Simulation summary

Calculations on the reaction [C2H3O2]* + Ru(acac)3 → acac* + [C2H3O2]Ru(acac)2 (Ru(acac)3 = tris(acetylacetonato)ruthenium) at a full inhibitor layer of acetic acid (bound by AcOH + OH* → C2H3O2* + H2O; 3.4 per nm²) on amorphous SiO₂ with 4.1 OH/nm² (lateral cell area 1.45 nm², under 10 Pa of gas) with transition-state theory on HSE06-D3(BJ)//r2SCAN+rVV10 (remark: not checked against measurements; crowded by its periodic images; from a constrained structure, not a true saddle; one patch of a glass that a learned potential made; the slab has a lower form; with estimated vibrations) yield a log10 of the net rate per site in s⁻¹, ignoring competing reactions (150 °C) of -22.2, a log10 of the net rate per site in s⁻¹, ignoring competing reactions (250 °C) of -18.9 and a log10 of the net rate per site in s⁻¹, ignoring competing reactions (350 °C) of -16.6.